Calculated properties

tetragonal Sr₂CuCoO₅ (I4mm) by r2SCAN (remark: the magnetic order is undecided) => maximum local magnetic moment 1.96 μ_B, net magnetization 0.20 T, magnitude of the spin polarisation P at the Fermi energy 89 %, energy by which FM order is favored over the best competing order 1 meV per magnetic atom